First-principles data

Crystal	Symmetry	System	Functional	Calculated E$_{gap}$ [eV]
Ga$_2$OTeI$_2$	No. 25	using the Cr$_2$OTeI$_2$ cell parameters	HSE06	0.0